HSE06 (on a learned potential's structures, which DFT didn't relax again where its forces were small, with any size correction from that potential's own relaxations, and in HSE06's lattice) run on SrFe2(P2O7)2 (No. 2) finished: HSE06 migration barrier of interstitial H along the lowest-energy path = 0.578 eV
HSE06 (on a learned potential's structures, which DFT didn't relax again where its forces were small, with any size correction from that potential's own relaxations, and in HSE06's lattice) run on calcite-type gallium borate, ion: H, by: interstitial, directions: 1 finished: HSE06 migration barrier of interstitial H along the lowest-energy path = 0.74 eV
a search for hops corrected in HSE06 (with a learned potential, which alone relaxed some or all structures) run on LuInO3 (Ibca), ion: H, by: interstitial, directions: 1 finished: HSE06 migration barrier of interstitial H along the lowest-energy path = 0.895 eV
HSE06 (on a learned potential's structures, which DFT didn't relax again where its forces were small, with any size correction from that potential's own relaxations, and in HSE06's lattice) run on calcium stannate (No. 148) finished: HSE06 migration barrier of interstitial H along the lowest-energy path = 0.836 eV